formula; symmetry; system; theory; remark; result
3R-LaCuO2; -; molybdenum on the lanthanum site (Mo_La), 1-in-13 replacement; DD-r2SCANH; doubtful; calculated largest energy gap near the Fermi level 3.049 eV
Sc2Se; P63/mmc; -; r²SCAN; -; atomic volume 22.9 Å³/atom
NiSeS; -; nitrogen on the sulfur site (N_S) in a sheet, with 12.5% nitrogen; LDA; -; work function 5.07 eV
SrGa2O4; I-42d; neutral Sr vacancy, 28-atom cell; r²SCAN; -; "average outward displacement of the defect's nearest neighbors -0.060 Å; displacement d_max of the most displaced host atom 0.319 Å"
4H-zinc monosulfide; P63mc; rhenium on the zinc site (Re_Zn) (site 2 of 2), 1-in-16 replacement; r²SCAN; -; "lattice parameter along the a axis 3.813 Å; length of lattice vector c 12.45 Å; ⟨d_NN⟩ (dopant site, 4-fold coordination) 2.305 Å; volumetric strain based on volume per atom 0.104 %"
Ca3PdAl3Ge2; P-62m; -; MACE-MPA-0 (machine-learned potential); -; compression modulus 64 GPa
Sc6Sn2S; P-3m1; -; HSE; doubtful: it includes the strain energy of another functional's geometry; formation energy from the elements -0.80 eV per atom
Zr2FeSi2; P4/mbm; (100) surface, d_slab = 9.2 Å; PET-OMat-S (machine-learned potential); -; surface energy σ 2.10 J/m^2